Calculated properties

We ran LDA (VWN) on bcc Co and found that its net magnetization is 1.69 μB/atom. Experiment gives it a saturation moment per atom of 1.41 μB (bcc).
We ran HSE06@PBE on a two-dimensional structure of InSbSeTe2 (+6% biaxial strain in its plane) and found that its theoretical band gap E_g is 0.70 eV.